DFT results

Crystal; Case; Theory; Remark; Core-level F 1s binding-energy shift (relative to F bonded to N in gaseous NF3) [eV]; Initial-state part of the F 1s shift (relative to F bonded to N in gaseous NF3) [eV]; Final-state (screening) part of the F 1s shift (relative to F bonded to N in gaseous NF3) [eV]
bare TiO₂ anatase (101) surface; "F atom (bonded to Ti of the surface; F-surface Ti 1.81 Å) of reacted NF3 (split into NO (with O from the slab, with no bond to the surface) and 3 × F (on Ti)), adsorbed at an areal density of 0.86/nm²"; r2SCAN ΔSCF on r2SCAN+rVV10 geometries; "not checked against measurements; other products may be lower"; -5.30; -2.87; -2.43